{"compound": "zinc-blende SiC (3C, F-43m) with 3.7% P substitution on the Si sublattice (1.8×10²¹ dopants/cm³)", "system": "periodic dopants in charge state q = 0, undoped lattice parameters from r2SCAN, w/o SOC", "method": "LAK on r2SCAN geometries", "remark": "not checked against measurements", "EF − E_CBM of the pure host at equal electron concentration with a homogeneous compensating background charge [eV]": 0.699}
{"compound": "InGaZnO4 (R3m) with F on 1.56% of the O sites (7.7×10²⁰ cm⁻³)", "system": "crystal with Ga and Zn in separate layers, periodic array of neutral dopants, site beside 1 Ga and 3 Zn, at the undoped r2SCAN lattice, site symmetry 3m, no spin-orbit coupling", "method": "TASK on r2SCAN geometries", "remark": "not checked against measurements; another form is close in energy, and other methods may prefer it", "EF − E_CBM [eV]": 0.916}
{"compound": "As-doped Ge (Fd-3m, 6.8×10²⁰ cm⁻³, 1.56 at.% substitutional As)", "system": "periodically repeated neutral dopants, lattice constants fixed at the undoped r2SCAN values, no SOC, L-point conduction band edge", "method": "r2SCAN", "remark": "not checked against measurements; the sampled k-points may miss some valleys", "EF − E_CBM of the pure host at equal electron concentration with a homogeneous compensating background charge [eV]": 0.410}
{"compound": "Ga-substituted ZnO (P63mc, Zn-site dopant fraction 6.25%, dopant concentration 2.6×10²¹ cm⁻³)", "system": "periodic dopants in charge state q = 0, undoped lattice parameters from r2SCAN, w/o SOC", "method": "LAK on r2SCAN geometries", "remark": "not checked against measurements", "EF − E_CBM of the pure host at equal electron concentration with a homogeneous compensating background charge [eV]": 1.746}